Calculated properties

bare Si(001)-2×1 surface, reaction SnH4(g) → SnH3* + H* (dissociative adsorption) at the two atoms of one dimer (bare Si and bare Si), 2.36 nm² supercell by r2SCAN+rVV10 -> TS distance between the Sn and Si atoms that become bonded 3.31 Å, TS distance between the H and Si atoms that become bonded 1.63 Å, d(Sn–H) at the TS (bond cleaved) 1.91 Å, lower bound on the imaginary mode frequency at the first-order saddle point 39 cm⁻¹